First-principles data

We ran r²SCAN on a dilute solid solution of manganese in As<sub>2</sub>Co<sub>2</sub>Eu (space group I4/mmm) (remark: it replaces Co; with a chemical potential of -0.12 eV for the replaced atom) and found that its heat of solution from its element is -0.17 eV. When a dilute solid solution of aluminum in SeZr<sub>3</sub> (space group Pnma) is calculated with r²SCAN (remark: it replaces Se; with a chemical potential of -3.17 eV for the replaced atom), the heat of solution from its element is -0.95 eV. When a dilute solid solution of silicon in Mo (molybdenum) (space group Im-3m) is calculated with r²SCAN (remark: it replaces Mo), the heat of solution from its element is -0.58 eV, the heat of solution at saturation is 0.74 eV, the change of volume is -3.6 Å³ per solute atom and the strongest binding with a neighbouring vacancy is 0.11 eV. We ran r²SCAN on a dilute solid solution of manganese in Cu<sub>4</sub>MgY (space group F-43m) (remark: it replaces Mg; with a chemical potential of -0.33 eV for the replaced atom) and found that its heat of solution from its element is 0.10 eV. We ran r²SCAN on a dilute solid solution of gallium in Co<sub>2</sub>Ge<sub>2</sub>Sr (space group I4/mmm) (remark: it replaces Ge; with a chemical potential of -0.37 eV for the replaced atom) and found that its heat of solution from its element is 0.11 eV. We ran r²SCAN on a dilute solid solution of copper in BN<sub>2</sub>Ti<sub>4</sub> (space group Cmcm) (remark: it replaces B; with a chemical potential of -1.49 eV for the replaced atom) and found that its heat of solution from its element is 0.30 eV. When a dilute solid solution of antimony in orthorhombic dinickel silicide is calculated with r²SCAN (remark: it replaces Si; with a chemical potential of -1.27 eV for the replaced atom), the heat of solution from its element is 0.91 eV. When a dilute solid solution of molybdenum in L10-ordered GaMn is calculated with r²SCAN (remark: it replaces Mn; with a chemical potential of -0.4 eV for the replaced atom), the heat of solution from its element is 0.44 eV. When a dilute solid solution of niobium in Heusler Co<sub>2</sub>GaMn (space group Fm-3m) is calculated with r²SCAN (remark: it replaces Mn; with a chemical potential of -0.34 eV for the replaced atom), the heat of solution from its element is -0.90 eV. We ran r²SCAN on a dilute solid solution of nickel in TiSb<sub>2</sub> (titanium diantimonide) (space group I4/mcm) (remark: it replaces Ti; with a chemical potential of -1.25 eV for the replaced atom) and found that its heat of solution from its element is 0.98 eV. We ran r²SCAN on dilute Ta on the Mo site (Ta<sub>Mo</sub>) in MoN (molybdenum mononitride) (space group P6<sub>3</sub>/mmc) (remark: with a chemical potential of 0.0 eV for the replaced atom) and found that its heat of solution from its element is -1.95 eV. When a dilute Ge solute in Rh (space group Fm-3m) is calculated with r²SCAN (remark: it replaces Rh), the heat of solution from its element is -0.83 eV, the heat of solution at saturation is 0.57 eV, the change of volume is 0.3 Å³ per solute atom and the strongest binding with a neighbouring vacancy is 0.12 eV. We ran r²SCAN on a dilute solid solution of phosphorus in chromium aluminium carbide MAX phase (remark: it replaces Al; with a chemical potential of -0.51 eV for the replaced atom) and found that its heat of solution from its element is -0.02 eV. When dilute B on the Ge site (B<sub>Ge</sub>) in Ge<sub>3</sub>Y<sub>5</sub> (space group P6<sub>3</sub>/mcm) is calculated with r²SCAN (remark: with a chemical potential of -2.47 eV for the replaced atom), the heat of solution from its element is 0.05 eV. When a dilute Sb solute in SmIr2Si2 (space group I4/mmm) is calculated with r²SCAN (remark: it replaces Si; with a chemical potential of -1.43 eV for the replaced atom), the heat of solution from its element is 0.47 eV. When dilute Ti on the Ta site (Ti<sub>Ta</sub>) in epsilon-tantalum(III) nitride (space group P-62m) is calculated with r²SCAN (remark: with a chemical potential of -1.69 eV for the replaced atom), the heat of solution from its element is -3.07 eV.